Computed values

r2SCAN predicts that Li$_3$NaSiO$_4$ (I4/m, #87) has a heat of formation of -2.50 eV/atom.

r2SCAN predicts that AlInZnO$_4$ (R3m, #160) has a heat of formation of -2.29 eV/atom.